Computed values

compound, space group, system, theory, remark, result
amorphous In-Ga-Zn-O (In:Ga:Zn = 2:2:1), -, "O atom (neighbours Ga at 1.91 Å (which has 4 O), Ga at 1.96 Å (5 O), Zn at 1.96 Å (5 O), Zn at 2.23 Å (3 O); 3.18 Å from the defect) at interstitial H (charge -1; as H on metal; nearest metals Zn at 1.6 Å, In at 2.0 Å, In at 3.3 Å, Ga at 3.4 Å and In at 3.6 Å)", r2SCAN ΔSCF, "not checked against measurements; a learned potential made the glass; usually not the lowest form at this charge; includes a lasting rearrangement of the glass; without the cell's charged background, about 0.2 eV higher per unit of positive charge", "EB(O 1s) − ⟨EB(O 1s, defect-free film)⟩ 0.52 eV"
gaseous AlOI, -, name: iodooxoaluminium, binary-encounter-Bethe (BEB) theory on Hartree-Fock orbitals with an ωB97M-V threshold, not checked against measurements, electron-impact ionisation rate coefficient for Maxwellian electrons at kT = 2 eV 3.3e-16 m³/s; electron-impact ionisation rate coefficient for Maxwellian electrons at kT = 3 eV 2.6e-15 m³/s; electron-impact ionisation rate coefficient for Maxwellian electrons at kT = 5 eV 1.6e-14 m³/s; electron-impact ionisation rate coefficient for Maxwellian electrons at kT = 10 eV 7.5e-14 m³/s
a shorted capacitor of tetragonal (P4mm) BaTiO3 (001) between Au(001) electrodes, -, "17 cation planes thick, ending in TiO2, fcc Au strained to fit the film, abrupt single-domain model", PBEsol on r2SCAN+rVV10 geometries, "not checked against measurements; sensitive to the k-mesh; carriers spilled into the film in r2SCAN+rVV10, so barriers and fields reflect a pinned band edge, not the interface", out-of-plane electric field in the film (negative when opposite to the polarization) -0.5 MV/cm
"amorphous Si₃N₄ film surface with NH₂ and NH site densities of 4.3 and 4.3 nm⁻², respectively", -, "reaction N-H* + Ge2H6 → N-GeH3* + GeH4, cell footprint 1.16 nm²", optB88-vdW//r2SCAN+rVV10, not checked against measurements; its edge-sharing tetrahedra may be unusually reactive; one patch of a glass that a learned potential made; the slab has a lower form, "reaction energy before product desorption, relative to the separated reactants -0.33 eV; ΔE, separated reactants → separated products 0.04 eV; product desorption energy 0.37 eV"
"bare NiSi(010), in the setting Pnma, whose b is the shortest axis", -, "O atom (bonded to N, and to Si of the surface) of intact adsorbed NO, coverage 0.89 per nm²", RPBE ΔSCF on r2SCAN+rVV10 geometries, "its lab check passed, but had no case like this; the thin slab distorts; the surface is metastable, as it has a lower form; at best metastable, as a reacted form is lower", O 1s core-electron binding energy (CEBE) from EF on a scale anchored to one measured line 531.08 eV
gas-phase dissociative electron attachment e⁻ + Si(NMe2)3(OEt) → Si(NMe2)3⁻ + OEt, -, -, ωB97M-V//ωB97X-D3(BJ), not checked against measurements; a structure keeps a stray imaginary mode, thermochemical threshold Eth(0 K) 4.10 eV
the gas-phase reaction GaF3 + H2O → GaF2(OH) + HF, -, -, PBE0-D3(BJ), not checked against measurements, "reaction enthalpy at 298 K 13.3 kJ mol⁻¹; reaction entropy ΔSr (298 K, 1 bar) 6 J/(mol K)"
"Si(100)-(2×1), with one H on each dimer atom", -, "surface Si atom (bonded to H and 2 Si, and to Ru of the adsorbate; 0.4 Å above the adsorbate-free surface's top heavy atom) beside the adsorbed product of the step Si-H* + RuCp2 → Si-Ru(C5H5)* + CpH, coverage 0.85 per nm²", r2SCAN ΔSCF on r2SCAN+rVV10 geometries, "its lab check passed, but had no case like this; the product may have lower forms", Si 2p3/2 XPS peak position on a binding-energy scale zeroed at the adsorbate-free surface's vacuum level and calibrated with one measured line 104.00 eV; ΔEB(Si 2p3/2) relative to the substrate line 0.15 eV; initial-state Si 2p3/2 chemical shift referenced to the substrate signal 0.01 eV; final-state contribution to the Si 2p3/2 core-level shift relative to the substrate peak 0.14 eV
pristine W(110), -, "HfCl4 adsorbed on a full inhibitor layer of 1,3-dimethylimidazol-2-ylidene (bound by IMe → C5H7N2* + ½ H2; 3.4 per nm²), 1.48 nm² surface unit cell, gas-phase pressure of 10 Pa", transition-state theory on optB88-vdW//r2SCAN+rVV10, not checked against measurements; with estimated vibrations, "log10 of the equilibrium fractional coverage by the intact molecule at 250 °C, ignoring reactions -7.8"
the gas-phase dissociative electron attachment e⁻ + VCl3(SH) → VCl3 + SH⁻, -, -, ωB97M-V//ωB97X-D3(BJ), "not checked against measurements; unsure, as CCSD(T) disagrees", thermochemical threshold Eth(0 K) -0.24 eV
amorphous SiO₂ surface with F at an areal density of 4.1 atoms/nm², -, "C atom (in C4H8O; bonded to 3 H and C) of reacted butanal (inserted into a surface Si-O bond), θ = 0.69 nm⁻²", r2SCAN ΔSCF on r2SCAN+rVV10 geometries, "not checked against measurements; one small patch, and a learned potential made the glass; the surface is metastable, as it has a lower form; other products may be lower", core-level C 1s binding-energy shift (relative to C bonded to 3 H and C in gaseous butanal) -0.27 eV; initial-state part of the C 1s shift (relative to C bonded to 3 H and C in gaseous butanal) 0.31 eV; final-state (screening) part of the C 1s shift (relative to C bonded to 3 H and C in gaseous butanal) -0.58 eV
ruthenium (Ru), #194, "edge dislocation of the prismatic ⟨a⟩ slip system, b = (1/3)⟨11-20⟩, u = [0001], gliding on (1-100), periodic array of dipoles, d_core–core = 21 Å", DFT-PBEsol, not checked against measurements, "total dislocation energy per unit length, core plus elastic 2.255 eV/Å; prelogarithmic energy factor 1.010 eV/Å; excess volume per unit length of dislocation line 3.8 Å³/Å"
a-InGaZnO₄ model prepared by cooling at 3 K/ps, -, "O atom (bonded to 1 In and 3 Zn; 3.50 Å from the defect) at an O vacancy (charge 0; the missing O was bonded to 1 In, 1 Ga and 2 Zn; nearest metals Ga at 1.7 Å, Zn at 1.7 Å, In at 2.6 Å, Zn at 2.8 Å and Ga at 3.7 Å)", DFT-r2SCAN, not checked against measurements; a learned potential made the glass; with the core hole its sign may differ, initial-state oxygen 1s core-electron binding energy minus its mean value in the film without defects 0.08 eV; initial-state O 1s core-level shift (CLS) from the same atom's binding energy in the pristine structure -0.14 eV
"Si–Si scission by F⁻(aq) at Si(OH)F-Si in a Si(100) cluster model (edge site, H-terminated Si10 cage)", -, "3 additional explicit water molecules, 1 M etchant, associative mechanism", LC-ωPBE-D3(BJ)/SMD//B3LYP-D4, this method missed its lab check, "G(reactant complex) − G(separated reactants) at 25 °C 18.1 kJ mol⁻¹; G(first intermediate, adduct) − G(separated reactants) at 25 °C 10.7 kJ mol⁻¹; G_rel of intermediate 2 after bond scission and attachment of a new group to the center (25 °C, reference: separated reactants) 47.5 kJ mol⁻¹; ΔG(TS3, H transfer) vs. separated reactants at 25 °C 44.5 kJ mol⁻¹; G(product complex) − G(separated reactants) at 25 °C -73.8 kJ mol⁻¹"
excess nitrogen atom in a-TaN, -, "single-cell value without ZPE, topmost saddle of the optimal percolation path, neighbors Ta (1.95 Å), Ta (2.06 Å), Ta (2.09 Å)", RPBE on rescaled r2SCAN geometries, "not checked against measurements; exchange with the host's own atoms wasn't searched, and may be easier; for H in metallic glasses such barriers are mostly above the measured ones; a learned potential made the glass", "Ea,perm (per atom, vs. N₂ gas) 2.00 eV; activation barrier for diffusion 3.15 eV"
gaseous WEtF5⁻, -, "doublet, anion of: ethylpentafluorotungsten", ωB97X-D3(BJ), -, W–C interatomic distance (central atom to ligand) 2.168 Å; min. W-F distance (centre to ligand) 1.877 Å; longest W–F distance from the central atom to a ligand 1.971 Å; θ_min(C–W–F) 83 °; max. bond angle C-W-F 168 °; smallest F–W–F bond angle 85 °
interstitial H near the interface of amorphous ZrO2 on amorphous SiO2, -, "0.8 Å into the amorphous SiO2 from interface 1, bonded to 1 O at charge +1, bonded to 1 Zr at charge -1", TASK, "one site in one model; includes a wider rearrangement of the stack; the H stays a proton, with its electrons on the stack's own atoms; not converged with the cell's size; its depth differs with its charge; the same calculation in HSE06 missed its lab check", U_eff (q = 0) -2.60 eV
"SiH₂N(CH₃)₂* -> SiHN(CH₃)₂* + H* on δ-Ni₂Si(100) with Ni termination, in the b < a < c setting", -, -, r2SCAN+rVV10//rev-vdW-DF2, the same calculation in rev-vdW-DF2 missed its lab check, activation energy from the adsorbed reactant 0.31 eV
polar orthorhombic (Pca21) ZrO₂ with Ga on 3.12% of the cation sites and Ta on 3.12% of the cation sites, -, "no applied stress, one quasirandom Zr₃₀GaTaO₆₄ supercell, single-domain homogeneous reversal by way of the T phase (P4_2/nmc)", DFT (LDA), not checked against measurements, "energy barrier for polarization reversal 28.5 meV per formula unit; end-point energy difference of the switching path (final minus initial) at fixed dopant arrangement 0.4 meV per formula unit; c-axis spontaneous polarization, half the polarization change on switching 54.5 μC/cm²"
the gas-phase protolysis SiHCl3 + N2H4 → SiCl3NHNH2 + H2, -, -, transition-state theory with Eckart tunneling on PW6B95-D3(BJ)//ωB97X-D3(BJ), the same calculation in ωB97M-V missed its lab check on rates, log10 of the bimolecular rate constant in cm³/(molecule·s) at 100 °C (high-pressure limit) -32.5; log10 of the bimolecular rate constant in cm³/(molecule·s) at 200 °C (high-pressure limit) -28.9; log10 of the bimolecular rate constant in cm³/(molecule·s) at 300 °C (high-pressure limit) -26.3; log10 of the bimolecular rate constant in cm³/(molecule·s) at 400 °C (high-pressure limit) -24.5
gas-phase reaction MoF6 + Si(OH)(NH2)3 → Mo(OSi(NH2)3)F5 + HF, -, second reactant: a molecular model of a silanol on nitride; surface modeled: silicon nitride, PW6B95-D3(BJ)//ωB97X-D3(BJ), not checked against measurements, enthalpy of reaction at 298 K -47.4 kJ mol⁻¹
F-43m SiGe host with antimony incorporated at 3.7% of the germanium lattice positions (8.7×10²⁰ cm⁻³), -, "ordered alloy phase, periodic dopants in the neutral charge state, undoped r2SCAN lattice vectors, spin-orbit effects omitted", DFT-r2SCAN, not checked against measurements, "v_doped/v_undoped (band velocity at the Fermi surface, supercell folding corrected) 1; fraction of spectral weight remaining in the unfolded band at the Fermi surface (FS) 99 %; Sb band character at EF 4.9 %; Fermi-surface band character from the original atom on the dopant site, before substitution 2.0 %"
the aqueous cleavage of the Sn-O bond of Sn(OH)2F-OSn(OH)3 (a cluster model of SnO2) by OH⁻, -, "3 further explicit waters, etchant at 1 mol/L, hydrolysis", PBE0-D3(BJ)/SMD//B3LYP-D4, "this method missed its lab check; the metal has fewer neighbors than in many solids, so may react far more easily than its film; the metal may hold too few waters; ωB97M-V's barriers on metals are below measured ones; forms with a further bridge, which can be much lower, were left out", "free energy of activation ΔG_act (25 °C, max. rise from reactants or any prior minimum) 42.2 kJ mol⁻¹; log10 of the reaction rate per bond in 1/s from the Eyring equation at 25 °C with 1 M etchant 5.4"
vanadium aluminum carbide (V₂AlC), #194, "H at an interstitial site, another low-energy site, H with 1 Al and 3 V neighbors, 1.53 Å from the nearest ideal Al lattice position", PBEsol on rescaled r2SCAN geometries, not checked against measurements, "relative energy (above r2SCAN's most stable site, which has H next to 3 V and 3 Al and 1 C; without zero-point energy) 0.11 eV"
junction of (110)-oriented bcc tantalum with (0001)-oriented hcp ruthenium, -, "mean of 3 small samples, listed from the bottom up, matched at 9:11 surface cells, strained by up to 0.1%, each crystal's close-packed rows turned from the last one's by 5°, with about 25% of the atoms exchanged at random between the two interfacial planes", r2SCAN + Landauer transport, "this method missed its lab check on sharp joins of pure metals; the mixing is imposed, and needn't be stable", resistance-area product 0.797 fΩ m²
reaction SiI3* → SiI2* + I* on Si-terminated ZrSi2(021) (axes c < a < b), -, -, harmonic transition-state theory on r2SCAN+rVV10//rev-vdW-DF2, "the same calculation in rev-vdW-DF2 missed its lab check on barriers; no saddle, as the path falls straight to the products", log10(kf/s⁻¹) at 200 °C 12.6; log10(kf/s⁻¹) at 300 °C 12.6; log10(kf/s⁻¹) at 400 °C 12.6; log10 of the backward rate constant in site⁻¹ s⁻¹ at 300 °C and unit coverages 3.8
bixbyite yttrium oxide, -, "Si dopant on an Y site, energetically preferred configuration in each charge state", DFT-HSE06, not checked against measurements, "lowest eigenvalue of the elastic dipole tensor in charge state +1, with the Fermi level at the VBM (positive for lattice expansion) -13.1 eV; elastic dipole tensor, middle principal component, q = +1, EF at VBM, positive if the defect expands the lattice -12.2 eV; largest principal value of the elastic dipole tensor in charge state +1 with the Fermi level at the VBM (positive for lattice expansion) -7.8 eV"
sublimation 1/2 Zn2(C5Me5)2(s) → ZnC10H15(g), -, "molecular crystal, SG P-1, 2 f.u./primitive cell", rev-vdW-DF2, this method missed its lab check on differences between like compounds, zero-point contribution to ΔH_sub -5.3 kJ mol⁻¹
H₃O⁺-assisted cleavage of the Ge–Si bond by HF in water for the GeH₂(SiH₃)-SiH₃ cluster model of SiGe, -, "reactants plus 3 explicit H2O, preformed etchant complex conc. 1 M, direct non-adduct route", ωB97M-V/SMD//B3LYP-D4, this method missed its lab check, "G(reactant complex) − G(separated reactants) at 25 °C 32.5 kJ mol⁻¹; G_rel(TS1) for Ge-F formation, Ge-Si scission and H transfer (T = 25 °C, separated reactants = 0) 239.2 kJ mol⁻¹; G_rel of the intermediate after bond scission and attachment of a new group to the center (25 °C, reference: separated reactants) 234.0 kJ mol⁻¹; relative Gibbs energy of TS2 (hydrogen transfer, 25 °C, separated reactants as zero) 236.4 kJ mol⁻¹; G(product complex) − G(separated reactants) at 25 °C 12.8 kJ mol⁻¹"
short-circuited TiN(111)/Hf₀.₅Zr₀.₅O₂(001)/TiN(111) capacitor with a polar Pca2_1 film and Ti-terminated electrodes, -, "t = 8 cation layers, ordered alloy, B1 TiN strain-matched to the film, abrupt monodomain model, P = 0 for cubic fluorite, 1/6 excess O per outermost cation at the top interface, P pointing from top to bottom", r2SCAN+rVV10, not checked against measurements; the film became distorted at an interface; the reference film became distorted at an interface, change in the top electron barrier on going from the stoichiometric to the off-stoichiometric interface -0.05 eV
the reaction Ru(acac)3(g) + SiH3N(CH3)2(g) → RuSi(s) + 6/5 CH2CCCCH2(g) + CH3NCH2(g) + 3 CH3CHO(g) + 3 CO(g) + 41/10 H2(g), -, acac: acetylacetonate, rev-vdW-DF2, "this method missed its lab check, putting depositions too far uphill", electronic reaction energy ΔEr 9.91 eV; Gibbs free energy change at 200 °C for gaseous reactants and products each at 1 bar 1.06 eV; Gibbs free energy change at 300 °C for gaseous reactants and products each at 1 bar -0.51 eV; Gibbs free energy change at 400 °C for gaseous reactants and products each at 1 bar -2.08 eV
polar o-HfO₂ with 6.25% of the cations replaced by Al and 1.56% of the O sites left vacant as compensation, -, "Hf₃₀Al₂O₆₃ SQS (one configuration), (001) film, in-plane strain 0% biaxial, single domain, long axis labelled 1, polarization axis labelled 3 with its sense taken from the fluorite parent", DFT-r2SCAN, not checked against measurements, e33 -1.19 C m⁻²; e31 -1.98 C m⁻²; e32 -1.47 C m⁻²; e15 -0.35 C m⁻²; e24 0.86 C m⁻²